Calculated properties

(benzene)(1,3-cyclohexadiene)ruthenium adsorbed on α-cristobalite SiO2(101) with 2.4 OSiMe3 and 2.4 OH per nm², coverage 0.61 per nm², intact / ωB97M-V//r2SCAN+rVV10 (remark: not checked against measurements; one of several forms of this termination) / electronic adsorption energy ΔE_ads, exothermic negative -0.63 eV
the gas-phase reaction ZnH(nPr) → ZnH + nPr / r2SCAN-D4//PBE0-D3(BJ) (remark: the same calculation in ωB97M-V missed its lab check) / BDE_298 262.5 kJ mol⁻¹
bare W(110), reaction [C4H7O]* + Mo(NtBu)2(NMe2)2 → NMe2* + [C4H7O]Mo(NtBu)2(NMe2)* (Mo(NtBu)2(NMe2)2 = bis(tert-butylimido)bis(dimethylamido)molybdenum) at a full inhibitor layer of butanal (bound by butanal → C4H7O* + ½ H2; 4.0 per nm²), less one molecule per cell,, 1.48 nm² cell / rev-vdW-DF2//r2SCAN+rVV10 (remark: not checked against measurements) / reaction energy from the separated reactants to the adsorbed products -0.09 eV
clean Si(001)-(2×1), reaction SiH2Cl2(g) → SiHCl2* + H* (dissociative adsorption) at the two atoms of one dimer (bare Si and bare Si), 2.36 nm² cell / transition-state theory on r2SCAN+rVV10 (remark: this method missed its lab check on barriers) / log₁₀ of the first-order rate constant for reaction from the adsorbed state, in s⁻¹, at 800 °C 11.4 / log₁₀ of the first-order rate constant for reaction from the adsorbed state, in s⁻¹, at 1000 °C 11.5